First-principles data

[DFT (PBE)] NaLaZr₂O₆ [I4̄2m], same cell size and shape as NaLaRu₂O₆: nearest-neighbor distance averaged over all atoms = 2.088 Å, mean distance d_avg of the 6 nearest atoms from the Zr site = 2.018 Å
[DFT (PBEsol)] Tl3AsS3 [R3m], +4.5% shear strain between [0001] and [11-20]: nearest-neighbor distance averaged over all atoms = 2.581 Å, distance from sulfur to the closest atom in its first coordination shell = 2.269 Å, maximum first-shell S–neighbour separation r_max = 2.270 Å
[DFT (PBE)] La₅YO₉ [P3m1], +4.5% shear deformation between [0001] and [11̄00]: nearest-neighbor distance averaged over all atoms = 2.391 Å, distance from lanthanum to the closest atom in its first coordination shell = 2.339 Å, maximum first-shell La–neighbour separation r_max = 2.867 Å
[DFT (PBE)] YScInN₃ [P3m1], same cell size and shape as YScGaN₃: nearest-neighbor distance averaged over all atoms = 2.265 Å, mean distance d_avg of the 6 nearest atoms from the In site = 2.299 Å
[r2SCAN meta-GGA] rhombohedral perovskite BiAlO₃, ε_biax = -2.25% in the (0001) plane, all other strains zero: nearest-neighbor distance averaged over all atoms = 1.947 Å, distance from bismuth to the closest atom in its first coordination shell = 2.326 Å, maximum first-shell Bi–neighbour separation r_max = 2.467 Å
[DFT (PBE)] InSe (indium monoselenide), two-dimensional structure, -1% in-plane biaxial strain: nearest-neighbor distance averaged over all atoms = 2.672 Å, thickness between the outermost atoms = 5.421 Å, distance from indium to the closest atom in its first coordination shell = 2.672 Å, maximum first-shell In–neighbour separation r_max = 2.823 Å
[DFT (PBEsol)] GaTe (gallium telluride), two-dimensional structure: nearest-neighbor distance averaged over all atoms = 2.544 Å, thickness between the outermost atoms = 4.972 Å, unit-cell parameter a = 4.051 Å, mean distance d_avg of the 3 nearest atoms from the Te site = 2.663 Å
[DFT (PBEsol)] hexagonal close-packed potassium (remark: doubtful): nearest-neighbor distance averaged over all atoms = 4.645 Å, unit-cell parameter a = 4.652 Å, shortest K nearest-neighbor distance = 4.645 Å